{"compound": "B4Se4ClF3", "space_group": "Amm2", "method": "r2SCAN+D4", "hole eff. mass (directional harmonic avg.) [m0]": 0.800, "BSeF–BSeCl mixing energy (Amm2 endmembers as reference) [meV atom⁻¹]": 3.658}